Computed values

C replacing Si at the NiSi$_{2}$(111)/TiN(111) coincidence interface (Si-terminated NiSi$_{2}$, N-terminated TiN), substituting for Si 1.9 Å from the interface plane, one solute atom per 0.88 nm², matched at 7:12 surface cells, rotated by 10.9°, TiN strained by -2.8% and -2.8% by r²SCAN (remark: not checked against measurements; an idealized interface, with no sites tried inside the TiN) => segregation energy from its most stable form, off the lattice sites beside an empty Si site, in bulk NiSi2 (negative if bound) -1.37 eV